DFT results

compound  space group  system  method  adsorption energy ΔE_ads of H at the random-phase approximation (RPA) level [eV]
Nb5Sb4  I4/m  (110) surface, sites: 1  RPA, on RPBE's structures  0.14